compound	symmetry	functional	remark	mixing energy relative to NaCl and NaF in the Fm-3m structure [meV/atom]
Na4ClF3	Pm-3m	BLYP	doubtful: the cell and its end members may not have kept one structure	119.3
tetragonal Na2ClF	P4/mmm	WC	doubtful: it includes the strain energy of another functional's geometry	125.4